r2SCAN run on ScIn₂GaN₄ [#12] finished: computed bandgap energy = 1.3 eV
vdW-DF run on Y₃Ru₂Ge₄ [#12] finished: computed bandgap energy = 0.0 eV